Simulation summary

## SnSiGe2 (space group I-42d), neutral Ge-on-Sn antisite, under -3% of biaxial strain in the (001) plane, 32-atom cell, from the pure elements
revPBE+D3(BJ) results
remark: doubtful: it includes the strain energy of another functional's geometry
E_f: -0.06 eV

## RbC2N3 (space group Pbcm), neutral N interstitial, 24-atom cell, from the pure elements
PET-OMat-S (machine-learned potential) results
E_f: 2.36 eV

## HT-LCO, neutral hydrogen interstitial defect, 28-atom supercell at +2% equibiaxial strain parallel to (0001), pure elements as reservoirs
r2SCAN results
remark: doubtful: it includes the strain energy of another functional's geometry
E_f: 1.56 eV

## NaSbO2 (sodium antimonite) (space group C2/c, monoclinic), neutral vacant antimony site, 32-atom cell, μi = μi(pure element)
PBEsol results
remark: doubtful: a reported test of magnetic order or of stability may not show what is said of it
E_f: 2.32 eV

## mercury zinc sulfide HgZnS2 (space group P3m1, trigonal), neutral antisite mercury on the zinc sublattice, 36-atom cell, μi = μi(pure element)
PBE results
E_f: 1.17 eV

## intermetallic BaAg5 (space group P6/mmm, hexagonal), neutral vacant silver site (8-fold site), 36-atom cell, Ag-rich growth conditions
SevenNet-l3i5 (machine-learned potential) results
E_f: 0.53 eV

## scandium aluminum nitride Sc3AlN4 (space group Pm-3m, cubic), neutral vacant nitrogen site (next to 6 Sc), 32-atom cell, μi = μi(pure element)
PBEsol results
E_f: 3.98 eV

## O3-potassium chromium disulfide, neutral interstitial sulfur, 28-atom cell, μi = μi(pure element)
SCAN results
remark: doubtful: it includes the strain energy of another functional's geometry
E_f: 1.73 eV